At the r2SCAN meta-GGA level, UFeGa5 (111) [P4/mmm] shows a surface energy of 1.61 J/m2.
At the r2SCAN meta-GGA level, La8Ti8Sb7PO48 (10-10) [P312] (remark: may be polar) shows a surface energy of 1.49 J/m2.
According to DFT (PBEsol), the (110) surface of HfTi5C4 [C2/m] has a surface energy of 2.23 J/m2.
According to r2SCAN meta-GGA, CaMg4Au2 (310) [P42/mnm] has a surface energy of 0.86 J/m2.
At the r2SCAN+rVV10 level, La2Zn5Al (010) [Cmcm] shows a surface energy of 1.33 J/m2.
According to r2SCAN+rVV10, TaB (001) [Cmcm] has a surface energy of 3.97 J/m2.
According to r2SCAN+rVV10, the (10-11) surface of 1T-GeTe2 [P-3m1] has a surface energy of 0.20 J/m2.
According to r2SCAN meta-GGA, ScRuSn (10-11) [P-62m] has a surface energy of 1.47 J/m2.
At the r2SCAN meta-GGA level, Bi2WO6 (110) [Aea2] shows a surface energy of 0.66 J/m2.
According to r2SCAN meta-GGA, Mg2Al7 (11-3) [C2/m] has a surface energy of 0.81 J/m2.
According to r2SCAN+rVV10, the (20-3) surface of Hg2I3Br [Cm] has a surface energy of 0.22 J/m2.
At the r2SCAN meta-GGA level, Fe5Si (10-13) [P-3m1] shows a surface energy of 2.45 J/m2.
According to r2SCAN+rVV10, Sc3Cu2Ag (103) [P4/mmm] has a surface energy of 1.53 J/m2.
At the r2SCAN meta-GGA level, the (211) surface of PbPtS [P213] (remark: may be polar) shows a surface energy of 0.71 J/m2.
According to DFT (PBEsol), the (001) surface of Ti4NiAg [P4/mmm] (no spin) has a surface energy of 1.53 J/m2.
According to r2SCAN meta-GGA, ordered ZnSiSb1.9375As0.0625 (201) [C2] (remark: may be polar) has a surface energy of 0.70 J/m2.